PbPdTi [F-43m, cubic], neutral Pb_Pd center, 24-atom supercell | DFT (PBEsol) (remark: doubtful: the moment doesn't fit the electron count, so bands are partly filled on this k-mesh) | net spin moment of the cell 0.658 μB | largest spin moment on one atom 0.066 μB
ZnPd6La2 [P-3m1, trigonal] | DFT (PBEsol) | calculated band gap 0.00 eV